{"compound": "Sc3AlN4", "space_group": "P21/m", "method": "DFT-LDA", "remark": "doubtful: it includes the strain energy of another functional's geometry", "formation energy per atom [eV per atom]": -2.07}
{"compound": "CdGa2PbAs4", "space_group": "I-42m", "method": "PET-OMat-S+D3(BJ) (machine-learned potential)", "formation energy per atom [eV per atom]": -0.07}
{"compound": "monoclinic Co-Ni-Cu-Al compound Co2Ni2CuAl5", "space_group": "P2/m, No. 10", "method": "DFT-LDA", "remark": "doubtful: it includes the strain energy of another functional's geometry", "formation energy per atom [eV per atom]": -0.59}
{"compound": "tetragonal In2CuPSe2", "space_group": "I-4m2, No. 119", "method": "r2SCAN meta-GGA", "formation energy per atom [eV per atom]": -0.49}
{"compound": "monoclinic lead magnesium molybdenum oxide Pb2MgMoO6", "space_group": "C2/m, No. 12", "method": "DFT (PBEsol)", "formation energy per atom [eV per atom]": -1.85}
{"compound": "rhombohedral lead titanium hydride PbTiH4", "space_group": "R-3m, No. 166", "method": "RPA@r²SCAN", "remark": "doubtful: it includes the strain energy of another functional's geometry", "formation energy per atom [eV per atom]": 0.16}
{"compound": "trigonal molybdenum tungsten sulfide MoW2S8", "space_group": "P-3m1, No. 164", "method": "MS1", "remark": "doubtful: it includes the strain energy of another functional's geometry", "formation energy per atom [eV per atom]": -0.01}
{"compound": "tetragonal vanadium phosphide V2P", "space_group": "I4/mcm, No. 140", "method": "MS-PBEl", "remark": "doubtful: it includes the strain energy of another functional's geometry", "formation energy per atom [eV per atom]": -0.68}